First-principles data

[r2SCAN] InAs:Se (F-43m, N_Se = 2.8×10²⁰ cm⁻³, 1.56% of As sites), periodically repeated neutral impurities, r2SCAN+rVV10 lattice of the pure host (remark: the same calculation in HSE06 missed its lab check): spin-orbit correction to the optical effective mass m*_opt in a rigid-band model of the pristine host at equal electron density = 0.0 %
[transition-state theory on optB88-vdW//r2SCAN+rVV10] bare Mo(110), thiophene adsorbed, 1.12 nm² cell (remark: not checked against measurements): Arrhenius desorption activation energy of the intact molecule at 250 °C = 2.46 eV, log10 of the first-order rate constant for molecular desorption in s⁻¹ at 150 °C = -11.6, log10 of the first-order rate constant for molecular desorption in s⁻¹ at 250 °C = -5.9, log10 of the first-order rate constant for molecular desorption in s⁻¹ at 350 °C = -2.2, log10 of the first-order rate constant for molecular desorption in s⁻¹ at 450 °C = 0.6
[HSE06] O interstitial in amorphous In-Ga-Zn-O (In:Ga:Zn = 1:1:2) (remark: a learned potential made the glass; not checked against measurements, and a related check on crystals missed): transition energy E(0/-2), standard deviation over sites = 0.24 eV, σ[ε(0/-2) − EV] over sites = 0.27 eV
[ωB97M-V/SMD//B3LYP-D4] water-induced Ge–Si bond scission in aqueous Ge(SiH3)F2-SiH3 (a molecular model of SiGe), +3 explicit H2O, pure H2O, direct, no adduct (remark: this method missed its lab check; ωB97M-V's barriers for Ge and SiGe are far above those from measured etch rates): gas-phase electronic contribution to the activation free energy at 25 °C = 137.8 kJ mol⁻¹, implicit solvation term in ΔG‡ (25 °C) = -12.3 kJ mol⁻¹, ZPE contribution to ΔG‡ at 25 °C = -8.3 kJ mol⁻¹, thermal enthalpy contribution to ΔG‡ at 25 °C = -1.7 kJ mol⁻¹, -TΔS term in the Gibbs free energy barrier at 25 °C = 45.4 kJ mol⁻¹
[r2SCAN with HSE06 band edges] cubic SrTiO3 (Pm-3m), Fe on Sr's site, in the growth that favours it most, with chemical potentials relative to the elements of 0 eV for Fe and -4.37 eV for Sr (remark: not checked against measurements): charge-state +2 formation energy (EF at the VB maximum) = -2.17 eV, charge-state +1 formation energy (EF at the VB maximum) = -0.94 eV, charge-state 0 formation energy (EF at the VB maximum) = 1.33 eV, charge-state -1 formation energy (EF at the VB maximum) = 4.48 eV, formation energy with the Fermi level at midgap = 0.73 eV
[r2SCAN+rVV10] bare C54 TiSi2(001) surface, tetrakis(dimethylamido)hafnium adsorbed on a full inhibitor layer of acetic acid (bound by AcOH → C2H3O2* + H*; 3.2 per nm²), simulation cell cross-section 1.57 nm² (remark: the slab has a lower form): d_min(H_molecule–Ti_surface) = 2.52 Å, vertical position of the precursor's Hf atom relative to the topmost non-hydrogen atom of the unperturbed layer, positive above = 1.0 Å, sum of the Bader net atomic charges over the adsorbed molecule = 0.01 e
[optB88-vdW//r2SCAN+rVV10] clean Co(0001) surface, reaction Ru(EtCp)2 → Ru(EtCp)* + EtCp* (Ru(EtCp)2 = bis(ethylcyclopentadienyl)ruthenium) at a full inhibitor layer of aniline (bound by aniline → C6H6N* + ½ H2; 2.0 per nm²), less one molecule per cell,, simulation cell cross-section 1.47 nm² (remark: not checked against measurements): reaction energy before product desorption, relative to the separated reactants = -1.68 eV
[PBEsol at r2SCAN's lattice] β-trisilicon tetranitride (No. 176), C–C complex (C_{N}–C_{Si}), charge +2, C1 but nearly Cs symmetry, local vibrational mode: the 3rd highest of 3, shared by the defect's C and C, in a phonon gap (remark: its lab check passed, but had no case like this; may lie within the host's longitudinal optical band): harmonic frequency = 740 cm-1
[r2SCAN-D4//ωB97X-D3(BJ)] the gas-phase protolysis AlCl3 + CH3OH → Al(CH3O)Cl2 + HCl: enthalpy change from reactants to products at 298 K = 14.5 kJ mol⁻¹
[CCSD(T)//PBE0-D3(BJ)] gas-phase reaction Hf(CF3)Cl3 → Hf(CF3)Cl2 + Cl (remark: not checked against measurements; a species has a lower, rearranged form): BDE_298 = 520.0 kJ mol⁻¹
[r2SCAN+rVV10 with HSE06 band edges] trigonal Te (P3121), interstitial W, in the growth that favours it most, with chemical potentials relative to the elements of -0.34 eV for W (remark: an unsure finite-size correction; a lower state may be missing; the defect may not keep this charge in a larger cell; not checked against measurements): charge-state +4 formation energy (EF at the VB maximum) = 2.96 eV, charge-state -2 formation energy (EF at the VB maximum) = 4.42 eV
[r2SCAN] H interstitial in amorphous In-Ga-Zn-O (In:Ga:Zn = 2:1:2), 161-atom model no. 3, EF = E_CBM, chemical potential from ½H2 (remark: a learned potential made the glass; not checked against measurements; the trap may ionise in a larger cell): formation energy of the charge -1 defect at its most stable site as an OH group with two electrons trapped alongside = 0.70 eV